With HSE06, we obtain for N_O near the a-Al2O3/a-InGaZn4O7 interface (d = 2.3 Å from interface 1 into a-Al2O3, local coordination 4 × Al) (remark: one site in one model; its depth differs with its charge; this method missed its lab check) an isotropic N-14 hyperfine coupling of the atom with the most spin (charge state +2) of 23.6 MHz.
Calculations on an O atom (bonded to 3 Ga; 2.68 Å from the defect) at an O vacancy with one H 2.9 Å away (charge -1; as H on metal; the missing O was bonded to 2 In and 2 Ga; the metals nearest to the vacant site are Zn at 0.9 Å, In at 2.2 Å, In at 2.4 Å, Ga at 2.6 Å and Zn at 3.4 Å) in amorphous In-Ga-Zn oxide (In:Ga:Zn = 2:3:1) with LAK on r²SCAN geometries (remark: such values missed their lab check; a learned potential made the glass; metals trap two of the electrons, and in HSE06 such forms are almost never as stable as charge +1; the sign means little, as η is near 1) yield a quadrupole coupling C_Q of ¹⁷O of 4.09 MHz.
Calculations on mode I cleavage on (111) in AlP (aluminum phosphide) (F-43m) (interlayer spacing 2.37 Å at the cut, Al termination on one face and P on the other) with r2SCAN (remark: on a k-mesh that may miss the band edges) yield a computed band gap (at a rigid opening of 1.05 Å) of 0.76 eV, a computed band gap (at a rigid opening of 1.4 Å) of 0.38 eV, a computed band gap (at a rigid opening of 1.9 Å) of 0.20 eV, a computed band gap (at a rigid opening of 2.6 Å) of 0.18 eV and a computed band gap (at a rigid opening of 3.6 Å) of 0.06 eV.
Calculations on the etch step F(g) → F (on the site's own Sn), with none of the surface's bonds parted (the first reaction of F• near the Sn-Si back bond of (*Si)2SnF2; once the site has reacted with 1 F2; Sn in place of the reacting Si atom) on Si(100)-(2×1):F with one F on each dimer atom (A = 1.18 nm² per surface cell) with r²SCAN+rVV10 (remark: its electronic state is in doubt; the etchant has already bound at the start; the saddle may be that of another motion) yield a zero-point correction to the activation barrier (from the start of the path) of -0.02 eV and a zero-point correction to the transition-state energy (relative to the separated reactants) of 0.03 eV.
Calculations on the vacancy-vacancy pair (V_Y–V_O) in cubic yttrium oxide (Ia-3) (-3 charge state, on the 6-fold coordinated Y site (Y–O = 2.28 Å)) with r2SCAN (remark: the vacancy's electrons may be shared out unevenly) yield a Bader charge of O (mean over 2 atoms 2.6 Å from the defect's centre) of -1.43 e, a Bader charge of Y (one atom 2.8 Å from the defect's centre, the lower in value of 2 sorts there) of 1.62 e, a Bader charge of Y (one atom 2.8 Å from the defect's centre, the higher in value of 2 sorts there) of 2.04 e, a Bader charge of Y (one atom 3.1 Å from the defect's centre) of 1.71 e, a Bader charge of O (mean over 2 atoms 3.1 Å from the defect's centre) of -1.43 e and a Bader charge of O (one atom 3.5 Å from the defect's centre) of -1.49 e.
Calculations on heavily doped CdTe (F-43m) with 3.12% substitution of Te by I ([I] = 4.5×10²⁰ cm⁻³) (ordered neutral dopants, r2SCAN+rVV10 lattice parameters of the pristine host, spin-orbit coupling neglected) with TASK on r²SCAN geometries (remark: not checked against measurements; the sampled k-points may miss some valleys) yield a Fermi level above the conduction band edge of 0.872 eV.
With DD-RSH-CAM, we obtain for indium-site carbon (C_In) in zinc-blende indium phosphide (F-43m) (remark: unreliable, as a larger cell changes the relaxation energy greatly; this method missed its lab check on levels) a relaxation energy (hole capture at charge 0) of 0.41 eV.
With r2SCAN, we obtain for an O vacancy with added 2 H near the interface of orthorhombic Hf0.5Zr0.5O2(100) on amorphous SiO2 (1.8 Å into the orthorhombic Hf0.5Zr0.5O2 from interface 1) (remark: one site in one model; not checked against measurements) a binding energy (positive if bound) relative to 2 free H atoms (charge +1 before and after) of 3.91 eV, a binding energy (positive if bound) relative to 2 free H atoms (charge 0 before and after) of 6.22 eV, a binding energy (positive if bound) relative to 2 free H atoms (charge -1 before and after) of 6.30 eV, a binding energy (positive if bound) relative to 2 free H atoms (charge -2 before and after) of 6.20 eV and a binding energy (positive if bound) relative to 2 free H atoms (Fermi level at the CBM of orthorhombic Hf0.5Zr0.5O2) of 6.20 eV.
With r2SCAN, we obtain for a Zn atom (bonded to 4 O at 1.93 to 2.14 Å) in non-crystalline In-Zn oxide of metal composition In:Zn = 1:3 (defect-free, melt-quenched sample 7) (remark: such values missed their lab check; a learned potential made the glass) a quadrupole coupling C_Q of ⁶⁷Zn of 20.4 MHz and a field-gradient asymmetry η of 0.76.
With HSE06 on r²SCAN geometries, we obtain for an O atom (bonded to 1 In, 1 Ga and 1 Zn; 3.00 Å from the defect) at an O vacancy (charge 0; the missing O was bonded to 3 In; nearest metals In at 1.5 Å, In at 2.2 Å, In at 2.6 Å, In at 3.5 Å and Zn at 3.5 Å) in amorphous phase of In-Ga-Zn-O with 5:1:6 cation stoichiometry (remark: such values missed their lab check; a learned potential made the glass; includes a lasting rearrangement of the glass) a quadrupole coupling C_Q of ¹⁷O of 3.89 MHz.
Calculations on an ordered monolayer of the phosphonic acid C10H6F17O3P (R-PO(OH)2 → RPO3H* + ½ H2, R = 1H,1H,2H,2H-perfluorodecyl) on bare Ru(0001) with rev-vdW-DF2 (remark: this kind of calculation missed its lab check) yield a packing density with the lowest energy per molecule (out of 2.27, 2.65 and 3.17) of 3.17 molecules/nm².
Calculations on aluminum-site copper (Cu_Al) in yttrium aluminum garnet (YAG) (16a site, CN = 6 (O), d_avg = 1.92 Å) with r²SCAN with HSE06 band edges (remark: the carriers may be the host's own; a charge may not be stable; this method missed its lab check) yield a highest stable charge of 2 e.